Pca2₁ Hf0.5Zr0.5O2 with 6.25% Y on cation sites, compensated by vacancies on 1.56% of O sites, no applied stress, one quasirandom Hf15Zr15Y2O63 supercell, single-domain homogeneous reversal, Pbcm-mediated, O crossing from one side of the cation planes to the other by HSE06 on r2SCAN+rVV10 geometries (remark: not checked against measurements) → energy barrier to polarisation reversal, ΔEb 176.8 meV per formula unit
o-Hf0.5Zr0.5O2 (Pca2₁, polar), (111) film with εxx = εyy = 0% in the film plane, one Hf16Zr16O64 SQS supercell, homogeneous reversal, former spacer layers carrying the polarization afterwards and former polar layers acting as spacers by HSE06 on r2SCAN+rVV10 geometries (remark: not checked against measurements; may be too low, as this method's own top may lie elsewhere; another path to the same state is lower) → energy barrier to polarisation reversal, ΔEb 60.6 meV per formula unit
Pca2₁ HfO2 with 6.25% La on cation sites, compensated by vacancies on 1.56% of O sites, 0 GPa, one Hf30La2O63 quasirandom supercell, lowest of the unconstrained ferroelectric switching paths found, 32 formula units by LDA (remark: not checked against measurements) → energy barrier to polarisation reversal, ΔEb 42.6 meV per formula unit
wurtzite AlN with La on 8.33% of the cation sites, stress-free, one quasi-random Al44La4N48 cell, lowest unconstrained path found for polarization reversal in 48 formula units by LDA (remark: not checked against measurements) → energy barrier to polarisation reversal, ΔEb 60.8 meV per formula unit
polar orthorhombic (Pca21) HfO2 with Al on 6.25% of the cation sites and compensating vacancies on 1.56% of the O sites, (001) film at -3% biaxial strain, one quasi-random Hf30Al2O63 cell, uniform polarization reversal through the tetragonal structure by r²SCAN (remark: not checked against measurements) → energy barrier to polarisation reversal, ΔEb 87.4 meV per formula unit, end-point energy difference of the switching path (final minus initial) at fixed dopant arrangement 39.1 meV per formula unit, spontaneous polarization Ps (half the switched charge along c) 53.5 μC cm⁻²
wurtzite AlN co-doped with Ca (4.17% of cation sites) and Ta (2.08% of cation sites), stress-free, single Al45Ca2TaN48 special quasirandom structure, collective polarization reversal through the hexagonal-BN-like intermediate by r2SCAN+rVV10 (remark: not checked against measurements) → energy barrier to polarisation reversal, ΔEb 205.1 meV per formula unit, end-point energy difference of the switching path (final minus initial) at fixed dopant arrangement 1.9 meV per formula unit, spontaneous polarization Ps (half the switched charge along c) 130.9 μC cm⁻²
Pca2₁ Hf0.5Zr0.5O2 with 3.12% Sr on cation sites, compensated by vacancies on 1.56% of O sites, all stresses relaxed to zero, one SQS model Zr16Hf15SrO63, homogeneous (not domain-wall) switching with polar and spacer layers swapped by r2SCAN+rVV10 (remark: not checked against measurements) → energy barrier to polarisation reversal, ΔEb 56.9 meV per formula unit, end-point energy difference of the switching path (final minus initial) at fixed dopant arrangement 20.2 meV per formula unit, spontaneous polarization Ps (half the switched charge along c) 48.9 μC cm⁻²
polar orthorhombic (Pca21) ZrO2 with Y on 6.25% of the cation sites and compensating vacancies on 1.56% of the O sites, (111) film at -3% biaxial strain, one quasi-random Zr30Y2O63 cell, uniform polarization reversal with the polar and spacer layers swapping roles by GGA-PBEsol (remark: not checked against measurements) → energy barrier to polarisation reversal, ΔEb 27.6 meV per formula unit, end-point energy difference of the switching path (final minus initial) at fixed dopant arrangement 21.4 meV per formula unit, spontaneous polarization Ps (half the switched charge along c) 53.1 μC cm⁻²